vdW-DF2 run on NiTe, sheet, two layers, turned 180°, Te over Ni (remark: doubtful) finished: work function Φ = 5.0 eV
EV93 run on CoSe (cobalt(II) selenide), 2D sheet, two layers, parallel, Se over Se finished: work function Φ = 3.9 eV
HSE12s run on Mn2SSe2, 2D sheet, two layers, parallel, Se over S finished: work function Φ = 6.1 eV
r2SCAN+rVV10 run on GeNi3Te2, 2D sheet, two layers, turned 180°, Te over Ge finished: work function Φ = 4.4 eV
r2SCAN+rVV10 run on FeCl2, sheet, two layers, parallel, Cl over a deeper Cl finished: work function Φ = 5.4 eV
LDA run on GaNi3Te2, 2D sheet, two layers, turned 180°, Te over Ga finished: work function Φ = 4.5 eV
r2SCAN run on S2SnZn, 2D sheet, two layers, turned 180°, S over S (remark: doubtful) finished: work function Φ = 3.3 eV
rVV10 run on InSb2Se, 2D sheet, two layers, parallel, Sb over In (remark: doubtful) finished: work function Φ = 5.4 eV
HSE06+D3(BJ) run on BiHfTe, 2D sheet, two layers, parallel, Te over Te (remark: doubtful) finished: work function Φ = 4.7 eV
HSE06 run on MnSeTe, sheet, two layers, turned 180°, Se over Se (remark: doubtful) finished: work function Φ = 4.8 eV
rVV10 run on ClErH, 2D sheet, two layers, parallel, Cl over H finished: work function Φ = 4.5 eV
r2SCAN+D3(BJ) run on NbSeTe, 2D sheet, two layers, turned 180°, Se over a hollow (remark: doubtful) finished: work function Φ = 5.2 eV
r2SCAN run on PSe2Ti2, 2D sheet finished: work function Φ = 5.4 eV
r2SCAN+D3(BJ) run on InSb2Te4, 2D sheet, two layers, turned 180°, Te over a deeper Te finished: work function Φ = 4.6 eV
PBEsol+D3 run on HgSe2Sn, 2D sheet, two layers, turned 180°, Se over Sn (remark: doubtful) finished: work function Φ = 4.3 eV
mTASK run on Ge2SeTe, 2D sheet, two layers, turned 180°, Se over a deeper Ge (remark: doubtful) finished: work function Φ = 2.7 eV
LDA run on TaS2 (tantalum disulfide), 2D sheet, two layers, turned 180°, S over Ta finished: work function Φ = 6.2 eV
vdW-DF run on AsNi2Se2, 2D sheet, two layers, parallel, Se over As finished: work function Φ = 5.3 eV
v2-sregTM run on CNbSe2Ta, 2D sheet (remark: doubtful) finished: work function Φ = 5.1 eV
r2SCAN+rVV10 run on NpO2F2, sheet, two layers, parallel, O over O (remark: doubtful) finished: work function Φ = 7.6 eV